Calculated properties

compound, space group, method, result
SrYAgTe3, #63, r²SCAN+rVV10 shifted to the HSE06 gap, n(0) 2.84; high-frequency relative permittivity 8.07; refractive index n (λ = 589 nm) 3.24; birefringence in the long-wavelength limit 0.024; Δn(589 nm) 0.066; direct optical absorption onset E_onset at 1 μm⁻¹ 1.77 eV
CsBeF3, #62, r²SCAN shifted to the HSE06 gap, n(0) 1.41; high-frequency relative permittivity 1.99; refractive index n (λ = 589 nm) 1.42; birefringence in the long-wavelength limit 0.006; Δn(589 nm) 0.006; Vd 100